DFT results

Task: estimate the r2SCAN result for Ba incorporated on the K sublattice (10-fold site) in PdK3H5 (No. 127) (1 out of 12).
Answer: M_tot per cell 1 Bohr magnetons and largest local magnetic moment (spin contribution) 0.074 Bohr magnetons

Task: estimate the PBEsol result for a neutral S vacancy in Sr3SSe2 (Immm) (30-atom cell) (remark: doubtful).
Answer: M_tot per cell 0.384 Bohr magnetons and largest local magnetic moment (spin contribution) 0.007 Bohr magnetons

Task: estimate the TASK result for Re incorporated on the Sn sublattice in SnSr2O4 (No. 138) (1 out of 4).
Answer: M_tot per cell 3 Bohr magnetons and largest local magnetic moment (spin contribution) 2.627 Bohr magnetons

Q: What does WC give for Au incorporated on the Co sublattice (10-fold site) in Co2NiGe2 (No. 51) (1 out of 12) (remark: doubtful: the smearing may have much effect on the result)?
A: The M_tot per cell is 0.048 Bohr magnetons and the largest local magnetic moment (spin contribution) is 0.005 Bohr magnetons.

Task: estimate the TASK result for Fe incorporated on the Mn sublattice in Mn2SCl2 (No. 12) (1 out of 12).
Answer: M_tot per cell 1 Bohr magnetons and largest local magnetic moment (spin contribution) 4.561 Bohr magnetons

Task: estimate the PBEsol result for a neutral vacant Ni site (site 1 of 3) in Ni5Ba6O15 (No. 155) (26-atom host supercell).
Answer: M_tot per cell 2 Bohr magnetons and largest local magnetic moment (spin contribution) 0.249 Bohr magnetons

Q: What does PBEsol give for Si incorporated on the Cd sublattice in orthorhombic SnCd2O4 (1 out of 8) (remark: doubtful)?
A: The M_tot per cell is 0.500 Bohr magnetons and the largest local magnetic moment (spin contribution) is 0.084 Bohr magnetons.

Task: estimate the LDA result for Ag substituting for Si (site 2 of 3) in open-framework Si (Si24) (Cmcm) (1 in 36) (remark: doubtful).
Answer: M_tot per cell 0.001 Bohr magnetons and largest local magnetic moment (spin contribution) 0.000 Bohr magnetons

Q: What does PBEsol give for H incorporated on the O sublattice in cubic CaSiO3 perovskite (No. 221) (1 out of 24) (remark: doubtful: the moment doesn't fit the electron count, so bands are partly filled on this k-mesh)?
A: The M_tot per cell is 0.854 Bohr magnetons and the largest local magnetic moment (spin contribution) is 0.098 Bohr magnetons.

Task: estimate the MS-PBEl result for a neutral H interstitial defect in AsOF (No. 4) (36-atom host supercell).
Answer: M_tot per cell 1 Bohr magnetons and largest local magnetic moment (spin contribution) 0.419 Bohr magnetons

Q: What does optB88-vdW give for Ge incorporated on the P sublattice in MgP2H10O10 (No. 2) (1 out of 4)?
A: The M_tot per cell is 1 Bohr magnetons and the largest local magnetic moment (spin contribution) is 0.105 Bohr magnetons.

Task: estimate the r2SCAN result for a neutral Sn-on-Se antisite defect (next to 6 Pb) in SnCd2Pb2Se5 (No. 12) (30-atom host supercell) (remark: doubtful: the moment doesn't fit the electron count, so bands are partly filled on this k-mesh).
Answer: M_tot per cell 0.887 Bohr magnetons and largest local magnetic moment (spin contribution) 0.107 Bohr magnetons

Q: What does PBEsol give for Ge substituting for Bi in K2Ca2SbBi (P4mm) (1 in 4)?
A: The M_tot per cell is 1 Bohr magnetons and the largest local magnetic moment (spin contribution) is 0.386 Bohr magnetons.

Task: estimate the PBEsol result for Cd incorporated on the Lu sublattice in Lu2C3N6 (No. 167) (1 out of 8) (remark: doubtful: the moment doesn't fit the electron count, so bands are partly filled on this k-mesh).
Answer: M_tot per cell 0.751 Bohr magnetons and largest local magnetic moment (spin contribution) 0.029 Bohr magnetons

Task: estimate the optB88-vdW result for a neutral Fe-on-Al antisite defect (site 2 of 2) in Al2FeLaO6 (No. 146) (40-atom host supercell) (remark: not the ground state).
Answer: M_tot per cell 21 Bohr magnetons and largest local magnetic moment (spin contribution) 3.912 Bohr magnetons

Q: What does r2SCAN give for a neutral As-on-In antisite defect (site 7 of 7) in GaIn7AsSb7 (No. 8) (48-atom host supercell) (remark: doubtful)?
A: The M_tot per cell is 0.444 Bohr magnetons and the largest local magnetic moment (spin contribution) is 0.070 Bohr magnetons.

Task: estimate the r2SCAN result for Sn incorporated on the Co sublattice in AlCoMn2 (No. 216) (1 out of 8) (remark: doubtful: the run may have ended in a false, metastable or unconverged electronic or spin state).
Answer: M_tot per cell 69 Bohr magnetons and largest local magnetic moment (spin contribution) 3.889 Bohr magnetons

Q: What does PBEsol+SOC give for Te incorporated on the Br sublattice in NaBrF2 (No. 194) (1 out of 8) (remark: doubtful: the moment doesn't fit the electron count, so bands are partly filled on this k-mesh)?
A: The M_tot per cell is 0.775 Bohr magnetons, the largest local magnetic moment (spin contribution) is 0.338 Bohr magnetons and the maximum absolute m_orb over all atomic sites is 0.139 Bohr magnetons.

Task: estimate the PBEsol result for a neutral O interstitial defect in CuYF6 (No. 148) (32-atom host supercell).
Answer: M_tot per cell 8 Bohr magnetons and largest local magnetic moment (spin contribution) 1.156 Bohr magnetons

Q: What does mBJ give for a neutral Si vacancy (site 4 of 6) in SnGe3Si6 (Cm) (30-atom cell) (remark: doubtful: the moment doesn't fit the electron count, so bands are partly filled on this k-mesh)?
A: The M_tot per cell is 0.606 Bohr magnetons and the largest local magnetic moment (spin contribution) is 0.084 Bohr magnetons.

Q: What does PBEsol give for In incorporated on the Po sublattice in Rb2PoBr6 (No. 225) (1 out of 4) (remark: doubtful: the cell isn't fully relaxed)?
A: The M_tot per cell is 0.579 Bohr magnetons and the largest local magnetic moment (spin contribution) is 0.046 Bohr magnetons.

Q: What does r²SCAN+rVV10 give for a neutral vacant I site (1-fold site) in MnI4 (No. 2) (30-atom host supercell)?
A: The M_tot per cell is 19 Bohr magnetons and the largest local magnetic moment (spin contribution) is 3.967 Bohr magnetons.

Q: What does vdW-DF-cx give for a neutral vacant Cl site (site 1 of 2) in Mn2Cl2BrI (No. 8) (24-atom host supercell)?
A: The M_tot per cell is 0.945 Bohr magnetons and the largest local magnetic moment (spin contribution) is 4.496 Bohr magnetons.

Task: estimate the r2SCAN result for Al substituting for Hg (site 3 of 3) in Cd3Hg3S5Te (P3m1) (1 in 9) (remark: doubtful).
Answer: M_tot per cell 0.333 Bohr magnetons and largest local magnetic moment (spin contribution) 0.028 Bohr magnetons

Task: estimate the AM05 result for a neutral native K interstitial in CuKSe (No. 194) (24-atom host supercell) (remark: doubtful).
Answer: M_tot per cell 0.002 Bohr magnetons and largest local magnetic moment (spin contribution) 0.000 Bohr magnetons

Task: estimate the PBEsol result for Ca incorporated on the Te sublattice in beta-TeO3 (1 out of 8).
Answer: M_tot per cell 4 Bohr magnetons and largest local magnetic moment (spin contribution) 0.386 Bohr magnetons

Q: What does PBEsol give for a neutral F interstitial in RbHgGaF6 (P312) (27-atom cell)?
A: The M_tot per cell is 1 Bohr magnetons and the largest local magnetic moment (spin contribution) is 0.214 Bohr magnetons.

Q: What does r2SCAN give for a neutral Ca interstitial in CaMn2NAs (Cmcm) (30-atom cell)?
A: The M_tot per cell is 0.001 Bohr magnetons and the largest local magnetic moment (spin contribution) is 3.354 Bohr magnetons.

Task: estimate the r2SCAN result for Pb substituting for Al in 2H-CuAlO2 (P63/mmc) (12.5% Pb) (remark: doubtful).
Answer: M_tot per cell 0.128 Bohr magnetons and largest local magnetic moment (spin contribution) 0.030 Bohr magnetons

Task: estimate the HSE06 result for Rh substituting for Co in Co4InO8 (F-43m) (1 in 8).
Answer: M_tot per cell 2 Bohr magnetons and largest local magnetic moment (spin contribution) 1.312 Bohr magnetons

Task: estimate the optB88-vdW result for P incorporated on the O sublattice (2-fold site) in pyrochlore In2Ge2O7 (1 out of 28) (remark: doubtful).
Answer: M_tot per cell 0.111 Bohr magnetons and largest local magnetic moment (spin contribution) 0.028 Bohr magnetons

Task: estimate the PBEsol result for a neutral Si vacancy in C40 CrSi2 (P6222) (27-atom cell) (remark: doubtful: the moment doesn't fit the electron count, so bands are partly filled on this k-mesh).
Answer: M_tot per cell 1.544 Bohr magnetons and largest local magnetic moment (spin contribution) 0.486 Bohr magnetons